First-principles data

orthorhombic Ge3 Si2 Sn1 (space group C222, #21), +1% biaxial strain in the (001) plane | PBEsol | mean atomic volume: 23.8 Å3/atom